DFT results

## amorphous InGaZnO_x (In/Ga/Zn molar ratio 1/4/1), Ga atom (bonded to 5 O; 3.79 Å from the defect) at an O vacancy (charge 0; the missing O was bonded to 3 In and 1 Ga; nearest metals Ga at 1.6 Å, In at 1.8 Å, In at 2.6 Å, In at 2.7 Å and Ga at 3.2 Å)
r²SCAN results
remark: not checked against measurements; a learned potential made the glass; with the core hole its sign may differ
Ga 1s BE shift (initial state only) vs. mean Ga BE of the defect-free film: 0.19 eV
initial-state Ga 1s core-level binding energy shift relative to the same atom in the defect-free structure: 0.10 eV

## Si vacancy with added H near the interface of pseudomorphic Si0.75Ge0.25 on Si(001), 3.4 angstroms inside the silicon from interface 1
HSE results
remark: one site in one model; this method missed its lab check
defect transition level (0/-1) above E_V of Si0.75Ge0.25: 0.53 eV